First-principles data

With HSE06, we obtain for In7P2As3Sb2 in #160 (uniaxial strain ∥ [1-100]: -2.25%) an average volume per atom of 29.1 Å^3/atom.
With HSE06, we obtain for LaPdAuZn in #160 a calculated energy gap of 0.00 eV.
Calculations on Sr8RuIr3 in Pm-3m (+1% uniaxial strain along [111]) with HSE06 yield an average volume per atom of 31.7 Å^3/atom.
Calculations on ordered Cd0.5Zn0.5Te in #8 with LDA yield a formation energy from the elements of -0.39 eV per atom.
Calculations on SrCaAl2Si2O8F2 in #5 (-2.25% biaxial strain in (010), no Poisson relaxation) with HSE06 yield a calculated smallest valence-to-conduction band gap at the same k-point of 7.496 eV.
With PET-MAD-S 1.6 (machine-learned potential), we obtain for Cu6Al2B in #225 a G_H of 14.04 GPa, an E_VRH of 40.76 GPa, an elastic stiffness c11 of 206.6 GPa, an elastic stiffness c12 of 104.7 GPa, an elastic stiffness c44 of 3.52 GPa and a Hill-averaged Poisson ratio of 0.451.
Calculations on K3RbMg4Bi4 in #107 with r2SCAN yield a formation energy from the elements of -0.62 eV per atom.
With PET-OMat-S (machine-learned potential), we obtain for Sc4Ga3N7 in R3m (remark: without LO-TO splitting) a highest phonon wavenumber at q = 0 (without LO–TO splitting) of 652 cm-1.
Calculations on Cd6S3Se2Te in R3m with PBEsol yield an incompressibility of 53 GPa.
With PBEsol+DMFT, we obtain for MoO2 in #136 (using the VO2 cell parameters) a largest long-lived d-shell local moment in the paramagnetic state of 0.322 Bohr magnetons, a largest instantaneous d-shell moment m_inst of 1.683 Bohr magnetons and a m*/m_band of 1.393.
With r2SCAN-L, we obtain for BeMgCd2Te3Se in #8 an average volume per atom of 29.6 Å^3/atom.
With BEEF-vdW, we obtain for Sr2AuNi2 in #71 a formation energy from the elements of -0.29 eV per atom.
Calculations on ZnTe in #194 with LDA yield a density of states within about 0.4 eV of the Fermi energy of 0.333 states/eV per atom.
Calculations on ordered Sn0.25Ge0.75S2 in #12 (using the SnPt3S8 cell parameters) with rVV10 yield a lowest q = 0 optical phonon frequency ν_opt (minus sign if imaginary) of 44.91 cm-1.
With M06-SX, we obtain for Ag5BiF8 in C2/m a calculated smallest valence-to-conduction band gap at the same k-point of 3.656 eV.
With PBEsol, we obtain for ZrAuIn in P63mc an average volume per atom of 20.4 Å^3/atom.